Computed values

With HSE06, we obtain for aluminum incorporated on the tin sublattice in SnS2 in I-42d, tetragonal (site fraction 1/10) a theoretical maximum gap around the Fermi energy of 2.699 eV, a theoretical energy of the lowest unoccupied state relative to the highest occupied state of 0.138 eV, a total magnetization of the cell of 1 μB and a largest local spin magnetic moment μ_spin of 0.124 μB. Measurements on undoped SnS2 (hexagonal, P-3m1) find a band gap of 2.3 eV. With GW (G0W0@r²SCAN), we obtain for Sb2AsS2 in C2/m, monoclinic a theoretical maximum gap around the Fermi energy of 0.667 eV and a theoretical energy of the lowest unoccupied state relative to the highest occupied state of 0.667 eV.